First-principles data

At the r²SCAN + Landauer transport level, the Σ17 (334)[1-10] symmetric tilt grain boundary in rock-salt TiN (remark: this method missed its lab check on pure metals' clean boundaries; may not be converged) shows an ASR (area-specific resistance) of 0.922 fΩ m², a mean electron reflectivity of 54.8 % and an area-normalised Landauer conductance, G/A of 0.5941 ×10¹⁵ S/m².

At the r²SCAN+rVV10 level, a Cl atom (bonded to Al and 2 Ni of the surface) of reacted GaCl3 (split into Cl2Ga (on Al and Ni) and Cl (on Al and Ni)) on clean NiAl(110) slab (at a coverage of 1.08/nm²) (remark: other products may be lower) shows a bond length between adsorbate Cl and surface Al of 2.31 Å, a shortest Cl–Ni bond length to the surface of 2.45 Å, a longest Cl–Ni bond length to the surface of 2.47 Å and a height above the topmost non-hydrogen atom of the adsorbate-free surface of 1.7 Å.